DFT results

* CuAu-ordered AlGaN2: revPBE volume 11.6 Å³ per atom
* Ge1 Si3 [P-4m2, No. 115]: r2SCAN lowest optical phonon at the zone centre (negative if imaginary) 134.0 cm⁻¹